DFT results

wurtzite GaN in P63mc, interstitial Ti, charge +2, spin 1, about C3v symmetry, nucleus: Ga with 4 N at 1.94 to 1.98 Å, 3.79 Å from the atom with the most spin, mean of 3 alike by DD-PBE0 on HSE06 geometries (remark: the isotropic part lacks core polarization) → isotropic hf interaction constant a of ⁶⁹Ga 9.49 MHz, ⁶⁹Ga anisotropic hyperfine parameter b (A∥ = a + 2b) 0.45 MHz